DFT results

At the B2GP-PLYP-D3(BJ)//ωB97X-D3(BJ) level, the gas-phase dissociative ionization e⁻ + Mo(iPr)F5 → MoF5⁺ + iPr + 2 e⁻ (remark: not checked against measurements) shows a reaction threshold energy from thermochemistry at 0 K of 11.11 eV.

At the DFT (r2SCAN) level, a Zn atom (bonded to 4 O; 3.40 Å from the defect) at an O vacancy holding one H (charge +1; as H on metal; the missing O was bonded to 1 Ga and 3 Zn; nearest metals Zn at 1.5 Å, Zn at 2.1 Å, Zn at 2.1 Å, Ga at 2.4 Å and Zn at 3.4 Å) in amorphous gallium-zinc oxide (1:5 Ga:Zn) (remark: not checked against measurements; a learned potential made the glass; without the cell's charged background, about 0.2 eV higher per unit of positive charge; with the core hole its sign may differ) shows an initial-state zinc 1s core-electron binding energy minus its mean value in the film without defects of -0.30 eV and a change in the atom's initial-state Zn 1s binding energy on introducing the defect of 0.01 eV.

At the RPBE level, the asymmetric (2 -3 5)/(-1 0 -1) boundary between MnP-type NiSi grains misoriented by 104° with carbon in interstitial boundary sites (site ranked 18 of 147 from the most stable by a learned potential, 0.79 solute atoms per nm²) (remark: not checked against measurements; may depend on the cell's size) shows a segregation energy E_seg referenced to the lowest-energy site in bulk NiSi (negative = favorable) of -0.86 eV.

According to rev-vdW-DF2, silicon adatom on the (110) surface of tungsten has a shortest Si-W distance (adsorbate Si, surface W) of 2.45 Å.